DFT results

the RPA on a reaction (on r²SCAN's orbitals, with some energies from r²SCAN) gives ordered In$_{0.5}$Al$_{0.5}$N (Pna2$_1$) (reaction: release_N2) (remark: from its rivals) a RPA N$_2$ release energy of 0.15 eV per molecule.